4H-silicon carbide, O-C pair (OC–CSi), 4H polytype, charge +1, spin 1/2, on the hexagonal site of C and the quasi-cubic site of Si, about Cs symmetry, nucleus: Si with 4 C at 1.87 to 1.93 Å, 3.04 Å from the atom with the most spin, mean of 2 alike by DFT-HSE06 (remark: the isotropic part lacks core polarization) -> ²⁹Si Fermi contact term -15.7 MHz, ²⁹Si dipolar hyperfine coupling T (A∥ = a_iso + 2T) -2.16 MHz